Relaxed structures from a DFT study of EtOH adsorbed on bare anatase TiO2(001)

They can include metastable forms and reference structures, such as a clean host or a free molecule. Learned potentials proposed many of the starting structures, and made any amorphous part.

A slab (C2H6O73Ti36), relaxed in r2SCAN+rVV10 with the first 54 atoms held:
117
Lattice="11.3252 0 0 0 11.3252 0 0 0 29" pbc="T T F"
O 3.769 2.027 5
O 7.544 2.027 5
O 11.319 2.027 5
O 3.769 5.802 5
O 7.544 5.802 5
O 11.319 5.802 5
O 3.769 9.577 5
O 7.544 9.577 5
O 11.319 9.577 5
Ti 3.769 3.681 5.552
Ti 7.544 3.681 5.552
Ti 11.319 3.681 5.552
Ti 3.769 7.456 5.552
Ti 7.544 7.456 5.552
Ti 11.319 7.456 5.552
Ti 3.769 11.231 5.552
Ti 7.544 11.231 5.552
Ti 11.319 11.231 5.552
O 1.882 0.134 5.915
O 5.657 0.134 5.915
O 9.432 0.134 5.915
O 1.882 3.909 5.915
O 5.657 3.909 5.915
O 9.432 3.909 5.915
O 1.882 7.684 5.915
O 5.657 7.684 5.915
O 9.432 7.684 5.915
O 3.769 3.637 7.476
O 7.544 3.637 7.476
O 11.319 3.637 7.476
O 3.769 7.412 7.476
O 7.544 7.412 7.476
O 11.319 7.412 7.476
O 3.769 11.187 7.476
O 7.544 11.187 7.476
O 11.319 11.187 7.476
Ti 1.881 3.761 7.87
Ti 5.657 3.761 7.87
Ti 9.432 3.761 7.87
Ti 1.881 7.536 7.87
Ti 5.657 7.536 7.87
Ti 9.432 7.536 7.87
Ti 1.881 11.311 7.87
Ti 5.657 11.311 7.87
Ti 9.432 11.311 7.87
O 1.881 1.839 8.29
O 5.657 1.839 8.29
O 9.432 1.839 8.29
O 1.881 5.614 8.29
O 5.657 5.614 8.29
O 9.432 5.614 8.29
O 1.881 9.389 8.29
O 5.657 9.389 8.29
O 9.432 9.389 8.29
O 1.899 7.507 9.846
O 9.419 7.507 9.848
O 1.819 3.716 9.87
O 5.656 3.716 9.856
O 9.492 3.717 9.87
O 5.657 7.501 9.86
O 1.917 11.276 9.851
O 5.654 11.29 9.858
O 9.395 11.276 9.851
Ti 1.852 1.871 10.267
Ti 5.651 1.877 10.289
Ti 9.453 1.871 10.267
Ti 1.834 5.647 10.298
Ti 5.655 5.647 10.279
Ti 9.485 5.646 10.3
Ti 1.904 9.408 10.257
Ti 5.658 9.426 10.269
Ti 9.416 9.409 10.256
O 11.321 9.302 10.636
O 11.316 1.614 10.675
O 3.737 1.787 10.699
O 7.566 1.784 10.693
O 3.773 5.482 10.666
O 7.542 5.487 10.667
O 11.322 5.591 10.684
O 3.785 9.299 10.663
O 7.534 9.296 10.664
O 5.653 2.026 12.24
O 5.656 5.816 12.239
O 1.915 5.929 12.204
O 9.407 5.915 12.211
O 1.893 9.561 12.199
O 5.661 9.646 12.229
O 9.427 9.579 12.203
O 1.792 2.033 12.287
O 9.508 2.036 12.273
Ti 11.323 9.422 12.546
Ti 11.318 1.543 12.631
Ti 3.748 1.85 12.606
Ti 7.554 1.849 12.599
Ti 3.758 5.581 12.571
Ti 7.555 5.59 12.566
Ti 3.781 9.379 12.593
Ti 7.538 9.376 12.589
Ti 0.002 6.055 12.755
O 3.737 3.913 13.128
O 7.579 3.922 13.14
O 7.519 7.736 13.145
O 3.732 0.201 13.177
O 7.579 0.205 13.18
O 3.805 7.744 13.154
O 0.025 11.228 13.209
O 11.319 7.879 13.384
O 0.013 4.92 13.935
H 9.646 3.519 14.544
O 11.142 2.147 14.633
H 0.09 1.397 15.176
C 9.975 2.773 15.26
H 9.211 1.996 15.374
H 11.127 4.158 16.394
C 10.369 3.396 16.57
H 9.494 3.867 17.021
H 10.748 2.652 17.276

A slab (C2H6O73Ti36), relaxed in r2SCAN+rVV10 with the first 54 atoms held:
117
Lattice="11.3252 0 0 0 11.3252 0 0 0 29" pbc="T T F"
O 3.769 2.027 5
O 7.544 2.027 5
O 11.319 2.027 5
O 3.769 5.802 5
O 7.544 5.802 5
O 11.319 5.802 5
O 3.769 9.577 5
O 7.544 9.577 5
O 11.319 9.577 5
Ti 3.769 3.681 5.552
Ti 7.544 3.681 5.552
Ti 11.319 3.681 5.552
Ti 3.769 7.456 5.552
Ti 7.544 7.456 5.552
Ti 11.319 7.456 5.552
Ti 3.769 11.231 5.552
Ti 7.544 11.231 5.552
Ti 11.319 11.231 5.552
O 1.882 0.134 5.915
O 5.657 0.134 5.915
O 9.432 0.134 5.915
O 1.882 3.909 5.915
O 5.657 3.909 5.915
O 9.432 3.909 5.915
O 1.882 7.684 5.915
O 5.657 7.684 5.915
O 9.432 7.684 5.915
O 3.769 3.637 7.476
O 7.544 3.637 7.476
O 11.319 3.637 7.476
O 3.769 7.412 7.476
O 7.544 7.412 7.476
O 11.319 7.412 7.476
O 3.769 11.187 7.476
O 7.544 11.187 7.476
O 11.319 11.187 7.476
Ti 1.881 3.761 7.87
Ti 5.657 3.761 7.87
Ti 9.432 3.761 7.87
Ti 1.881 7.536 7.87
Ti 5.657 7.536 7.87
Ti 9.432 7.536 7.87
Ti 1.881 11.311 7.87
Ti 5.657 11.311 7.87
Ti 9.432 11.311 7.87
O 1.881 1.839 8.29
O 5.657 1.839 8.29
O 9.432 1.839 8.29
O 1.881 5.614 8.29
O 5.657 5.614 8.29
O 9.432 5.614 8.29
O 1.881 9.389 8.29
O 5.657 9.389 8.29
O 9.432 9.389 8.29
O 1.913 7.504 9.847
O 9.403 7.504 9.846
O 1.866 3.724 9.863
O 5.66 3.718 9.857
O 9.446 3.724 9.864
O 5.655 7.502 9.857
O 1.869 11.277 9.86
O 5.657 11.282 9.857
O 9.447 11.277 9.861
Ti 1.85 1.876 10.287
Ti 5.657 1.875 10.286
Ti 9.467 1.876 10.29
Ti 1.879 5.649 10.272
Ti 5.655 5.648 10.27
Ti 9.435 5.65 10.272
Ti 1.89 9.419 10.267
Ti 5.656 9.427 10.27
Ti 9.425 9.419 10.267
O 11.32 5.578 10.641
O 7.559 1.75 10.688
O 3.758 1.754 10.688
O 11.32 1.758 10.703
O 3.776 5.499 10.659
O 7.536 5.506 10.658
O 3.774 9.307 10.664
O 7.54 9.305 10.664
O 11.32 9.258 10.651
O 5.659 2.013 12.246
O 5.655 5.803 12.229
O 1.902 5.856 12.205
O 9.412 5.854 12.206
O 1.885 9.54 12.22
O 9.428 9.537 12.221
O 5.658 9.587 12.228
O 1.856 1.995 12.269
O 9.461 2.001 12.275
Ti 3.761 1.79 12.597
Ti 7.555 1.789 12.594
Ti 3.768 5.569 12.578
Ti 7.543 5.578 12.574
Ti 11.32 5.692 12.583
Ti 3.774 9.348 12.591
Ti 7.54 9.345 12.589
Ti 11.32 9.322 12.561
Ti 0 1.707 12.705
O 3.752 3.916 13.143
O 7.561 3.924 13.144
O 11.314 11.317 13.087
O 3.761 0.136 13.162
O 7.559 0.136 13.168
O 11.321 4.09 13.177
O 3.788 7.702 13.158
O 7.526 7.698 13.156
O 11.319 7.69 13.219
O 0.017 1.865 14.822
H 9.223 3.532 14.915
H 11.131 0.983 15.148
H 0.298 3.751 15.485
C 11.058 2.885 15.816
C 9.581 3.178 15.883
H 9.012 2.292 16.174
H 9.391 3.955 16.627
H 0.135 2.527 16.766

A slab (C2H6O73Ti36), relaxed in r2SCAN+rVV10 with the first 54 atoms held:
117
Lattice="11.3252 0 0 0 11.3252 0 0 0 29" pbc="T T F"
O 3.769 2.027 5
O 7.544 2.027 5
O 11.319 2.027 5
O 3.769 5.802 5
O 7.544 5.802 5
O 11.319 5.802 5
O 3.769 9.577 5
O 7.544 9.577 5
O 11.319 9.577 5
Ti 3.769 3.681 5.552
Ti 7.544 3.681 5.552
Ti 11.319 3.681 5.552
Ti 3.769 7.456 5.552
Ti 7.544 7.456 5.552
Ti 11.319 7.456 5.552
Ti 3.769 11.231 5.552
Ti 7.544 11.231 5.552
Ti 11.319 11.231 5.552
O 1.882 0.134 5.915
O 5.657 0.134 5.915
O 9.432 0.134 5.915
O 1.882 3.909 5.915
O 5.657 3.909 5.915
O 9.432 3.909 5.915
O 1.882 7.684 5.915
O 5.657 7.684 5.915
O 9.432 7.684 5.915
O 3.769 3.637 7.476
O 7.544 3.637 7.476
O 11.319 3.637 7.476
O 3.769 7.412 7.476
O 7.544 7.412 7.476
O 11.319 7.412 7.476
O 3.769 11.187 7.476
O 7.544 11.187 7.476
O 11.319 11.187 7.476
Ti 1.881 3.761 7.87
Ti 5.657 3.761 7.87
Ti 9.432 3.761 7.87
Ti 1.881 7.536 7.87
Ti 5.657 7.536 7.87
Ti 9.432 7.536 7.87
Ti 1.881 11.311 7.87
Ti 5.657 11.311 7.87
Ti 9.432 11.311 7.87
O 1.881 1.839 8.29
O 5.657 1.839 8.29
O 9.432 1.839 8.29
O 1.881 5.614 8.29
O 5.657 5.614 8.29
O 9.432 5.614 8.29
O 1.881 9.389 8.29
O 5.657 9.389 8.29
O 9.432 9.389 8.29
O 1.914 7.505 9.846
O 9.403 7.504 9.848
O 1.865 3.723 9.864
O 5.656 3.719 9.857
O 9.447 3.724 9.863
O 5.659 7.502 9.858
O 1.869 11.277 9.861
O 5.652 11.282 9.857
O 9.445 11.276 9.86
Ti 1.845 1.876 10.288
Ti 5.65 1.875 10.284
Ti 9.461 1.875 10.288
Ti 5.657 5.648 10.27
Ti 9.439 5.649 10.273
Ti 1.882 5.651 10.272
Ti 1.893 9.419 10.267
Ti 5.658 9.427 10.27
Ti 9.428 9.42 10.267
O 11.322 5.58 10.642
O 7.549 1.749 10.681
O 3.751 1.755 10.691
O 11.317 1.753 10.703
O 3.779 5.502 10.659
O 7.539 5.501 10.661
O 3.777 9.305 10.665
O 7.542 9.306 10.665
O 11.321 9.259 10.653
O 5.653 2.017 12.244
O 5.659 5.799 12.231
O 9.416 5.849 12.209
O 1.905 5.859 12.204
O 1.889 9.536 12.219
O 9.431 9.544 12.223
O 5.661 9.59 12.229
O 1.848 1.996 12.279
O 9.45 2.003 12.258
Ti 3.756 1.791 12.599
Ti 7.547 1.794 12.588
Ti 3.77 5.571 12.58
Ti 7.547 5.575 12.576
Ti 0.001 5.688 12.584
Ti -0.001 9.323 12.563
Ti 3.777 9.348 12.592
Ti 7.543 9.345 12.588
Ti 11.318 1.706 12.702
O 3.753 3.918 13.142
O 0.009 11.318 13.094
O 3.761 0.136 13.16
O 7.562 0.145 13.175
O 7.568 3.921 13.156
O 0.007 4.083 13.17
O 3.793 7.702 13.159
O 7.531 7.697 13.153
O 11.321 7.691 13.218
H 9.566 3.437 14.685
O 10.913 1.894 14.778
H 10.743 0.989 15.059
C 10.034 2.838 15.464
H 0.302 4.197 15.868
H 9.267 2.253 15.978
C 10.839 3.681 16.417
H 10.191 4.425 16.884
H 11.291 3.075 17.203

A slab (C2H6O73Ti36), relaxed in r2SCAN+rVV10 with the first 54 atoms held:
117
Lattice="11.3252 0 0 0 11.3252 0 0 0 29" pbc="T T F"
O 3.769 2.027 5
O 7.544 2.027 5
O 11.319 2.027 5
O 3.769 5.802 5
O 7.544 5.802 5
O 11.319 5.802 5
O 3.769 9.577 5
O 7.544 9.577 5
O 11.319 9.577 5
Ti 3.769 3.681 5.552
Ti 7.544 3.681 5.552
Ti 11.319 3.681 5.552
Ti 3.769 7.456 5.552
Ti 7.544 7.456 5.552
Ti 11.319 7.456 5.552
Ti 3.769 11.231 5.552
Ti 7.544 11.231 5.552
Ti 11.319 11.231 5.552
O 1.882 0.134 5.915
O 5.657 0.134 5.915
O 9.432 0.134 5.915
O 1.882 3.909 5.915
O 5.657 3.909 5.915
O 9.432 3.909 5.915
O 1.882 7.684 5.915
O 5.657 7.684 5.915
O 9.432 7.684 5.915
O 3.769 3.637 7.476
O 7.544 3.637 7.476
O 11.319 3.637 7.476
O 3.769 7.412 7.476
O 7.544 7.412 7.476
O 11.319 7.412 7.476
O 3.769 11.187 7.476
O 7.544 11.187 7.476
O 11.319 11.187 7.476
Ti 1.881 3.761 7.87
Ti 5.657 3.761 7.87
Ti 9.432 3.761 7.87
Ti 1.881 7.536 7.87
Ti 5.657 7.536 7.87
Ti 9.432 7.536 7.87
Ti 1.881 11.311 7.87
Ti 5.657 11.311 7.87
Ti 9.432 11.311 7.87
O 1.881 1.839 8.29
O 5.657 1.839 8.29
O 9.432 1.839 8.29
O 1.881 5.614 8.29
O 5.657 5.614 8.29
O 9.432 5.614 8.29
O 1.881 9.389 8.29
O 5.657 9.389 8.29
O 9.432 9.389 8.29
O 1.915 7.505 9.846
O 9.405 7.504 9.848
O 1.865 3.723 9.864
O 5.656 3.719 9.856
O 9.449 3.724 9.863
O 5.66 7.502 9.858
O 1.87 11.277 9.86
O 5.654 11.281 9.857
O 9.445 11.277 9.86
Ti 1.845 1.876 10.288
Ti 5.65 1.875 10.283
Ti 9.463 1.875 10.288
Ti 5.658 5.648 10.27
Ti 9.441 5.649 10.273
Ti 1.883 5.651 10.271
Ti 1.893 9.419 10.268
Ti 5.658 9.427 10.27
Ti 9.43 9.42 10.268
O 11.323 5.58 10.642
O 3.752 1.754 10.689
O 7.55 1.751 10.679
O 11.317 1.754 10.704
O 3.78 5.501 10.659
O 7.54 5.501 10.661
O 3.778 9.305 10.664
O 7.543 9.304 10.664
O 11.322 9.261 10.653
O 5.654 2.017 12.243
O 5.66 5.798 12.231
O 9.418 5.843 12.21
O 1.906 5.857 12.205
O 1.89 9.536 12.219
O 9.431 9.545 12.223
O 5.662 9.586 12.228
O 1.851 1.994 12.278
O 9.449 1.999 12.261
Ti 3.757 1.79 12.598
Ti 7.546 1.792 12.584
Ti 3.771 5.568 12.58
Ti 7.548 5.574 12.576
Ti 0.004 5.68 12.584
Ti 0 9.325 12.565
Ti 3.777 9.346 12.591
Ti 7.544 9.341 12.586
Ti 11.32 1.71 12.705
O 3.755 3.915 13.14
O 0.014 11.321 13.099
O 3.764 0.135 13.161
O 7.555 0.14 13.167
O 7.567 3.919 13.158
O 0.011 4.071 13.153
O 3.793 7.701 13.158
O 7.532 7.692 13.15
O 11.322 7.693 13.216
H 9.571 3.444 14.626
O 10.917 1.912 14.781
H 10.78 1.004 15.078
H 8.359 1.337 15.343
C 9.949 2.799 15.416
C 8.85 1.996 16.065
H 10.499 3.404 16.138
H 8.098 2.67 16.477
H 9.231 1.378 16.883

A slab (C2H6O73Ti36), relaxed in r2SCAN+rVV10 with the first 54 atoms held:
117
Lattice="11.3252 0 0 0 11.3252 0 0 0 29" pbc="T T F"
O 3.769 2.027 5
O 7.544 2.027 5
O 11.319 2.027 5
O 3.769 5.802 5
O 7.544 5.802 5
O 11.319 5.802 5
O 3.769 9.577 5
O 7.544 9.577 5
O 11.319 9.577 5
Ti 3.769 3.681 5.552
Ti 7.544 3.681 5.552
Ti 11.319 3.681 5.552
Ti 3.769 7.456 5.552
Ti 7.544 7.456 5.552
Ti 11.319 7.456 5.552
Ti 3.769 11.231 5.552
Ti 7.544 11.231 5.552
Ti 11.319 11.231 5.552
O 1.882 0.134 5.915
O 5.657 0.134 5.915
O 9.432 0.134 5.915
O 1.882 3.909 5.915
O 5.657 3.909 5.915
O 9.432 3.909 5.915
O 1.882 7.684 5.915
O 5.657 7.684 5.915
O 9.432 7.684 5.915
O 3.769 3.637 7.476
O 7.544 3.637 7.476
O 11.319 3.637 7.476
O 3.769 7.412 7.476
O 7.544 7.412 7.476
O 11.319 7.412 7.476
O 3.769 11.187 7.476
O 7.544 11.187 7.476
O 11.319 11.187 7.476
Ti 1.881 3.761 7.87
Ti 5.657 3.761 7.87
Ti 9.432 3.761 7.87
Ti 1.881 7.536 7.87
Ti 5.657 7.536 7.87
Ti 9.432 7.536 7.87
Ti 1.881 11.311 7.87
Ti 5.657 11.311 7.87
Ti 9.432 11.311 7.87
O 1.881 1.839 8.29
O 5.657 1.839 8.29
O 9.432 1.839 8.29
O 1.881 5.614 8.29
O 5.657 5.614 8.29
O 9.432 5.614 8.29
O 1.881 9.389 8.29
O 5.657 9.389 8.29
O 9.432 9.389 8.29
O 1.818 3.729 9.874
O 5.656 3.725 9.86
O 9.493 3.729 9.872
O 1.886 7.506 9.851
O 5.66 7.497 9.859
O 9.426 7.507 9.851
O 1.912 11.275 9.852
O 5.656 11.284 9.86
O 9.402 11.276 9.852
Ti 1.908 9.41 10.249
Ti 9.407 9.412 10.25
Ti 1.835 1.862 10.283
Ti 5.655 1.878 10.293
Ti 9.475 1.865 10.28
Ti 1.843 5.636 10.287
Ti 5.657 5.647 10.285
Ti 9.469 5.638 10.287
Ti 5.659 9.427 10.267
O 11.32 9.358 10.632
O 11.317 1.686 10.667
O 3.753 1.78 10.688
O 7.558 1.778 10.687
O 3.76 5.516 10.675
O 7.553 5.513 10.676
O 11.318 5.659 10.715
O 3.781 9.294 10.657
O 7.536 9.298 10.659
O 5.654 1.992 12.249
O 1.87 5.837 12.237
O 5.658 5.776 12.244
O 9.441 5.838 12.237
O 1.887 9.529 12.2
O 9.431 9.538 12.202
O 5.658 9.572 12.226
O 1.828 1.923 12.253
O 9.484 1.942 12.256
Ti 11.321 9.453 12.526
Ti 3.748 1.774 12.593
Ti 7.559 1.781 12.593
Ti 3.756 5.56 12.584
Ti 7.557 5.555 12.586
Ti 3.779 9.338 12.586
Ti 7.538 9.344 12.591
Ti 11.31 1.515 12.733
Ti 11.318 6.086 12.719
O 3.76 0.107 13.135
O 7.557 0.119 13.143
O 3.731 3.893 13.118
O 7.58 3.888 13.116
O 3.78 7.689 13.145
O 7.537 7.697 13.145
O 11.319 7.811 13.29
O 0.007 11.167 13.288
O 11.311 5.055 14.149
H 11.282 4.063 14.213
O 11.324 2.449 14.309
H 2.309 1.145 15.049
H 2.442 2.914 15.261
C 1.98 2.001 15.645
C 0.471 2.121 15.614
H 11.323 1.184 15.924
H 0.133 2.916 16.286
H 2.323 1.846 16.67
